Task: estimate the r²SCAN+rVV10 result for LaY3P4 in R-3m, #166.
Answer: formation energy with respect to competing phases 16 meV per atom, atomisation energy per atom 5.78 eV/atom and electronic DOS g(E_F) 0.08 per eV per atom

Task: estimate the r²SCAN+rVV10 result for BaCuO2 in Cmcm, #63.
Answer: formation energy with respect to competing phases 17 meV per atom

Q: What does r²SCAN+rVV10 give for Li2Mo3N2S4 in Cm?
A: The formation energy with respect to competing phases is 49 meV per atom.

Task: estimate the r²SCAN+rVV10 result for CsTl4BrF4 in Cmmm, #65.
Answer: formation energy with respect to competing phases 32 meV per atom

Task: estimate the r2SCAN meta-GGA result for UB in C2/m, #12.
Answer: formation energy with respect to competing phases 52 meV per atom and electronic DOS g(E_F) 0.85 per eV per atom

Task: estimate the r²SCAN+U result for PdCrF6 in P-1, #2.
Answer: formation energy with respect to competing phases 42 meV per atom

Task: estimate the HSE06 hybrid DFT result for LuY2O4I in Cmc2_1, #36.
Answer: formation energy with respect to competing phases 35 meV per atom

Task: estimate the r²SCAN+U result for Ca4Mn3O7 in R3, #146.
Answer: formation energy with respect to competing phases 22 meV per atom